Simulation summary

Compound & Space group & Case & Functional & Remark & Result \\
\hline
Pd2Si & #189 & freestanding 1.68 nm thick membrane with (10-10) surface orientation, made, 21 atomic layers thick, terminated on each side by Pd 0.34 Å above the next Si plane before relaxation, current in the [0001] direction at 300 K & RPBE on rescaled r²SCAN geometries & not checked against measurements & ballistic Landauer conductance per width 7.40 G₀/nm; ballistic conductance per unit cross-sectional area 0.336 ×10¹⁵ S/m²; ballistic conductance per unit area normalised by its bulk value 0.708; conductivity relative to bulk at the same constant relaxation time 0.500 \\
aqueous conversion of [Ca(C6H6O7)(H2O)5] (dodecahedral, singlet, ligand bound by 1 alcohol OH and 2 carboxyl O, protonated at carboxyl O and coordinated alcohol O) to [Ca(C6H6O7)(H2O)6] (capped trigonal prismatic, singlet, ligand bound by 1 carboxyl O, protonated at alcohol O and carboxyl O) & - & balanced by liquid water; ligand, in any protonation state: citrate & LC-ωPBE-D3(BJ)/SMD//B3LYP-D4 with no outer waters & not checked against measurements & Gibbs energy change under standard-state conditions at 25 °C 17.5 kJ mol⁻¹ \\
initially bare Ir(100), after adsorbing 3.4 O per nm² & - & 1.18 nm² cell & r²SCAN+rVV10 & from a provisional projection & mean ICOHP of the intact Ir–Ir back bonds before modification, for surface Ir bonded to 1 O of the added atoms -1.62 eV; bond-averaged ICOHP for intact back bonds from surface Ir with 1 added O to neighboring Ir, after modification -1.45 eV \\
amorphous In-Ga-Zn oxide (In:Ga:Zn = 1:4:1) & - & O atom (bonded to 1 Ga and 3 Zn; 3.73 Å from the defect) at an O vacancy holding two H (charge +2; as one H on metal and a hydroxyl; the missing O was bonded to 2 Ga and 1 Zn; nearest metals Ga at 1.8 Å, Ga at 1.9 Å, Zn at 2.6 Å, Ga at 2.9 Å and Ga at 3.7 Å) & r²SCAN & such values missed their lab check; a learned potential made the glass & ¹⁷O quadrupolar coupling constant C_Q 2.28 MHz; η_Q 0.78 \\